Computed values

formula	system	theory	remark	mean O 1s ΔBE (initial state, same atoms, defective minus defect-free) [eV]
a-In–Ga–Zn–O with cation ratio In:Ga:Zn = 1:1:2	15 O atoms (those within 4 Å of the defect) at an O vacancy holding one H (charge -1; as H on metal; the missing O was bonded to 1 In, 1 Ga and 2 Zn; nearest metals In at 1.7 Å, Zn at 2.1 Å, Zn at 2.2 Å, Ga at 2.6 Å and Ga at 3.5 Å)	DFT (r2SCAN)	not checked against measurements; a learned potential made the glass; metals trap two of the electrons, and in HSE06 such forms are almost never as stable as charge +1; without the cell's charged background, about 0.2 eV higher per unit of positive charge	-0.13
a-In-Ga-O (cation ratio In:Ga = 1:5)	13 non-hydroxyl O atoms (those within 4 Å of the defect) at interstitial H (charge -1; as a hydroxyl; nearest metals Ga at 2.5 Å, Ga at 2.5 Å, Ga at 2.6 Å, Ga at 2.6 Å and Ga at 2.9 Å)	DFT (r2SCAN)	not checked against measurements; a learned potential made the glass; metals trap two of the electrons, and in HSE06 such forms are almost never as stable as charge +1; includes a lasting rearrangement of the glass; without the cell's charged background, about 0.2 eV higher per unit of positive charge	-0.07
a-In-Zn-O (cation ratio In:Zn = 5:1)	9 non-hydroxyl O atoms (those within 4 Å of the defect) at interstitial H (charge -1; as a hydroxyl; nearest metals In at 2.5 Å, In at 2.6 Å, In at 2.6 Å, In at 2.8 Å and In at 2.9 Å)	DFT (r2SCAN)	not checked against measurements; a learned potential made the glass; it may ionize in a larger cell; metals trap two of the electrons, and in HSE06 such forms are almost never as stable as charge +1; without the cell's charged background, about 0.2 eV higher per unit of positive charge	0.05
a-In-Ga-O (cation ratio In:Ga = 3:1)	12 O atoms (those within 4 Å of the defect) at interstitial H (charge -1; as H on metal; nearest metals Ga at 1.6 Å, In at 2.4 Å, In at 3.1 Å, In at 3.3 Å and Ga at 3.6 Å)	DFT (r2SCAN)	not checked against measurements; a learned potential made the glass; usually not the lowest form at this charge; includes a lasting rearrangement of the glass; without the cell's charged background, about 0.2 eV higher per unit of positive charge	0.02
a-In–Ga–Zn–O with cation ratio In:Ga:Zn = 1:1:4	11 O atoms (those within 4 Å of the defect) at interstitial H (charge -1; as H on metal; nearest metals Zn at 1.6 Å, Zn at 1.7 Å, In at 2.9 Å, In at 2.9 Å and Zn at 3.0 Å)	DFT (r2SCAN)	not checked against measurements; a learned potential made the glass; usually not the lowest form at this charge; without the cell's charged background, about 0.2 eV higher per unit of positive charge	0.03
non-crystalline In2O3	12 O atoms (those within 4 Å of the defect) at an O vacancy (charge +2; the missing O was bonded to 4 In; nearest metals In at 2.2 Å, In at 2.6 Å, In at 2.7 Å, In at 2.8 Å and In at 3.6 Å)	DFT (r2SCAN)	not checked against measurements; a learned potential made the glass; includes a lasting rearrangement of the glass; without the cell's charged background, about 0.2 eV higher per unit of positive charge	0.13
a-In–Ga–Zn–O with cation ratio In:Ga:Zn = 10:1:1	10 non-hydroxyl O atoms (those within 4 Å of the defect) at interstitial H (charge +1; as a hydroxyl; nearest metals In at 2.7 Å, In at 2.7 Å, In at 2.7 Å, In at 3.2 Å and In at 3.2 Å)	DFT (r2SCAN)	not checked against measurements; a learned potential made the glass; the structure isn't a minimum in HSE06; without the cell's charged background, about 0.2 eV higher per unit of positive charge	0.14
a-In–Ga–Zn–O with cation ratio In:Ga:Zn = 3:2:1	12 non-hydroxyl O atoms (those within 4 Å of the defect) at interstitial H (charge +1; as a hydroxyl; nearest metals In at 2.4 Å, In at 2.6 Å, Ga at 3.0 Å, In at 3.1 Å and In at 3.3 Å)	DFT (r2SCAN)	not checked against measurements; a learned potential made the glass; without the cell's charged background, about 0.2 eV higher per unit of positive charge	0.04
amorphous In-Ga oxide (In:Ga = 1:2)	13 O atoms (those within 4 Å of the defect) at an O vacancy holding one H (charge +1; as H on metal; the missing O was bonded to 3 Ga; nearest metals Ga at 1.9 Å, Ga at 1.9 Å, Ga at 2.6 Å, In at 3.2 Å and Ga at 3.3 Å)	DFT (r2SCAN)	not checked against measurements; a learned potential made the glass; without the cell's charged background, about 0.2 eV higher per unit of positive charge	-0.08
amorphous In-Ga-Zn oxide (In:Ga:Zn = 5:1:6)	12 O atoms (those within 4 Å of the defect) at an O vacancy holding one H (charge -1; as H on metal; the missing O was bonded to 3 In and 1 Zn; nearest metals Zn at 1.7 Å, In at 1.9 Å, In at 2.7 Å, Zn at 3.1 Å and In at 3.2 Å)	DFT (r2SCAN)	not checked against measurements; a learned potential made the glass; metals trap two of the electrons, and in HSE06 such forms are almost never as stable as charge +1; without the cell's charged background, about 0.2 eV higher per unit of positive charge	-0.09
a-In–Ga–Zn–O with cation ratio In:Ga:Zn = 4:1:1	12 O atoms (those within 4 Å of the defect) at an O vacancy (charge +2; the missing O was bonded to 2 In and 1 Ga; nearest metals In at 2.0 Å, Ga at 2.1 Å, In at 2.7 Å, Zn at 3.1 Å and Ga at 3.1 Å)	DFT (r2SCAN)	not checked against measurements; a learned potential made the glass; without the cell's charged background, about 0.2 eV higher per unit of positive charge	0.17
amorphous In-Ga-Zn oxide (In:Ga:Zn = 3:1:1)	18 O atoms (those within 4 Å of the defect) at an O vacancy with one H 2.2 Å away (charge -1; as H on metal; the missing O was bonded to 4 In; the metals nearest to the vacant site are In at 1.8 Å, In at 2.0 Å, In at 2.4 Å, In at 2.6 Å and In at 3.7 Å)	DFT (r2SCAN)	not checked against measurements; a learned potential made the glass; it may ionize in a larger cell; metals trap two of the electrons, and in HSE06 such forms are almost never as stable as charge +1; without the cell's charged background, about 0.2 eV higher per unit of positive charge	-0.10